Simulation summary

compound & symmetry & theory & result \\
\hline
La4Cu5Sb8 & P4mm & r2SCAN & nearest neighbours (Cu–Sb) 2.50 Å; nearest neighbours (Sb–Sb) 3.13 Å; nearest neighbours (La–Sb) 3.28 Å \\
Ag2SbS3 & Immm & r2SCAN & nearest neighbours (Ag–S) 2.65 Å; nearest neighbours (Sb–S) 2.65 Å \\
Mn2TiSe4 & Cm & r2SCAN & nearest neighbours (Ti–Se) 2.48 Å; nearest neighbours (Mn–Se) 2.58 Å \\
Tl3IBr2 & P-3m1 & r²SCAN+rVV10 & nearest neighbours (Tl–Br) 3.30 Å; nearest neighbours (Tl–I) 3.47 Å \\
Cs2RbInCl6 & Pmmn & r²SCAN+rVV10 & nearest neighbours (In–Cl) 2.51 Å; nearest neighbours (Rb–Cl) 3.07 Å; nearest neighbours (Cs–Cl) 3.55 Å \\
C10H14Cl2F5N3Ti & C2/c & r²SCAN+rVV10 & nearest neighbours (N–H) 1.02 Å; nearest neighbours (H–C) 1.09 Å; nearest neighbours (C–F) 1.33 Å; nearest neighbours (N–C) 1.35 Å; nearest neighbours (N–Ti) 1.72 Å; nearest neighbours (Ti–Cl) 2.34 Å \\
Ba2InPaS6 & P21/c & r²SCAN+rVV10 & nearest neighbours (In–S) 2.60 Å; nearest neighbours (Pa–S) 2.61 Å; nearest neighbours (Ba–S) 3.16 Å \\
Na2GaPuBr6 & R3 & r²SCAN+U & nearest neighbours (Pu–Br) 2.88 Å; nearest neighbours (Na–Br) 2.94 Å; nearest neighbours (Ga–Br) 3.05 Å \\
LaFeHf2N4 & Cmcm & r2SCAN & nearest neighbours (Fe–N) 1.95 Å; nearest neighbours (Hf–N) 2.13 Å; nearest neighbours (La–N) 2.46 Å \\
MnRh2TeO8 & P2/m & r²SCAN+U & nearest neighbours (Mn–O) 1.93 Å; nearest neighbours (Te–O) 1.93 Å; nearest neighbours (Rh–O) 1.98 Å \\
PbCu2MnCl6 & R-3 & r²SCAN+U & nearest neighbours (Cu–Cl) 2.23 Å; nearest neighbours (Mn–Cl) 2.55 Å; nearest neighbours (Pb–Cl) 2.90 Å \\
BaPd2Ge3 & Cmcm & r2SCAN & nearest neighbours (Ge–Ge) 2.47 Å; nearest neighbours (Pd–Ge) 2.47 Å; nearest neighbours (Ba–Ge) 3.40 Å \\
Y3Ni3Cu & Cmcm & r2SCAN & nearest neighbours (Ni–Ni) 2.46 Å; nearest neighbours (Ni–Cu) 2.47 Å; nearest neighbours (Y–Ni) 2.77 Å \\
TlCrCl3 & Pnma & r²SCAN+U+rVV10 & nearest neighbours (Cr–Cl) 2.36 Å; nearest neighbours (Tl–Cl) 3.22 Å \\
ZrRu4Sn3 & I4/mmm & r2SCAN & nearest neighbours (Ru–Sn) 2.75 Å; nearest neighbours (Zr–Ru) 2.80 Å \\
Ra2CaTe3 & P-3m1 & r²SCAN+rVV10 & nearest neighbours (Ca–Te) 3.28 Å; nearest neighbours (Ra–Te) 3.56 Å \\
HfVSn4 & I4/mcm & r2SCAN & nearest neighbours (Hf–V) 2.88 Å; nearest neighbours (V–Sn) 2.90 Å \\
Ba2VN3 & Cmcm & r2SCAN & nearest neighbours (V–N) 1.78 Å; nearest neighbours (Ba–N) 2.68 Å \\
Ca2Yb(BO3)2 & C2/m & r2SCAN & nearest neighbours (B–O) 1.36 Å; nearest neighbours (Yb–O) 2.29 Å; nearest neighbours (Ca–O) 2.43 Å \\
Ru2NbAl & P4/mmm & r2SCAN & nearest neighbours (Ru–Al) 2.65 Å; nearest neighbours (Ru–Nb) 2.68 Å \\
IrSe2 & Pnma & r2SCAN & nearest neighbours (Ir–Se) 2.42 Å \\
AgAuZn2 & Cm & r2SCAN & nearest neighbours (Au–Zn) 2.69 Å; nearest neighbours (Zn–Zn) 2.70 Å; nearest neighbours (Ag–Zn) 2.72 Å \\
YSc12Al3 & P4/mmm & r2SCAN & nearest neighbours (Sc–Al) 3.13 Å; nearest neighbours (Sc–Sc) 3.13 Å; nearest neighbours (Y–Sc) 3.18 Å \\
Rb4AmF10 & C2/m & r2SCAN & nearest neighbours (F–F) 2.00 Å; nearest neighbours (Am–F) 2.18 Å; nearest neighbours (Rb–F) 2.73 Å \\